First-principles data

compound  functional  remark  Schottky barrier to the conduction band [eV]  Schottky barrier to the valence band [eV]
TaN(10-11) [P-62m] contact to cubic SiGe(110)  r2SCAN+rVV10 with HSE06 band edges  this method failed a lab check: a barrier's change between two metals on one substrate  0.53  0.48